DFT results

Q: What does HSE06+BSE give for SbNO2F6 [Cmmm] (at 8 GPa)?
A: The ground-state direct-exciton binding energy is 3.078 eV, the photon energy of the first optically allowed exciton resonance is 4.897 eV, the onset energy of strong light absorption (abs. coeff. 10/μm) is 5.225 eV, the 589 nm reflectivity is 5.532 % and the index of refraction at 589 nm is 1.615.

Task: estimate the optPBE-vdW result for CaCoNiSn2 [I-4m2].
Answer: formation enthalpy -0.3 eV/atom